Computed values

## rhenium(0001) on tungsten monoboride (112)
r2SCAN+rVV10 results
interface separation energy: 5.05 J/m^2
interfacial work of adhesion (bounded above by 2γ of the metal): 5.05 J/m^2
Young's contact angle: 55 degrees
equilibrium interfacial distance d0: 1.63 Å

## KSnAs(10-10)/BaMg2Bi2(0001) interface
r2SCAN+rVV10 results
work of separation per unit area: 0.64 J/m^2
shortest film–substrate distance: 2.69 Å
interfacial dipole shift: -0.41 eV

## aluminum(110)/SrBiO3(010) interface
r2SCAN+rVV10 results
remark: this method failed a lab check: work of separation
work of separation per unit area: 3.23 J/m^2

## niobium(110) on TiO2-ended strontium titanate (001)
r2SCAN+rVV10 results
remark: this method failed a lab check: a work of adhesion's change between two substrates
interface separation energy: 2.57 J/m^2
interfacial work of adhesion (bounded above by 2γ of the metal): 2.57 J/m^2
Young's contact angle: 88 degrees